We ran r²SCAN + SOC + Boltzmann transport on CrB-type NbB [Cmcm] (remark: the same calculation in r2SCAN missed its lab check) and found that its electron mean free path λ along a at 295 K, from the ρλ product and the phonon-limited resistivity is 15.1 nm, its electron mean free path λ along b at 295 K, from the ρλ product and the phonon-limited resistivity is 14.7 nm, its c-axis electron mean free path at 295 K, ρλ/ρ_ph is 15.1 nm, its λ_e along a (current-weighted, T = 295 K) is 16.6 nm, its electron mean free path along [010], weighted by contribution to the current, at 295 K is 16.1 nm and its current-weighted electron MFP along c at 295 K is 16.4 nm.